DFT results

DFT-r2SCAN run on C [Fd-3m], S on C's site next to S on C's site, charge +2 (remark: such values missed their lab check; one k-point can split like atoms by about 0.3 eV) finished: initial-state C 1s binding-energy shift from the perfect crystal (mean over 3 atoms 2.0 Å from the defect's centre) = 2.26 eV, initial-state C 1s binding-energy shift from the perfect crystal (mean over 3 atoms 2.2 Å from the defect's centre) = 2.57 eV, initial-state C 1s binding-energy shift from the perfect crystal (mean over 2 atoms 2.7 Å from the defect's centre) = 1.93 eV, initial-state C 1s binding-energy shift from the perfect crystal (mean over 3 atoms 3.1 Å from the defect's centre) = 1.67 eV, initial-state C 1s binding-energy shift from the perfect crystal (mean over 3 atoms 3.4 Å from the defect's centre) = 1.64 eV, initial-state C 1s binding-energy shift from the perfect crystal (mean over 2 atoms 3.5 Å from the defect's centre) = 1.38 eV
DFT-r2SCAN run on 4H-SiC [P63mc], Ga on Si's site next to interstitial O, 4H polytype, charge +1, on the Si site with 4 C at 1.88 to 1.89 Å and the C site with 4 Si at 1.88 to 1.90 Å (remark: such values missed their lab check) finished: initial-state C 1s binding-energy shift from the perfect crystal (one atom 1.7 Å from the defect's centre) = 3.82 eV, initial-state C 1s binding-energy shift from the perfect crystal (mean over 2 atoms 2.2 Å from the defect's centre) = 0.12 eV, initial-state Si 2p binding-energy shift from the perfect crystal (one atom 2.6 Å from the defect's centre) = 1.00 eV, initial-state C 1s binding-energy shift from the perfect crystal (one atom 2.6 Å from the defect's centre) = 0.61 eV, initial-state C 1s binding-energy shift from the perfect crystal (one atom 2.8 Å from the defect's centre) = 0.23 eV, initial-state Si 2p binding-energy shift from the perfect crystal (one atom 2.9 Å from the defect's centre, the lower in value of 2 sorts there) = 0.22 eV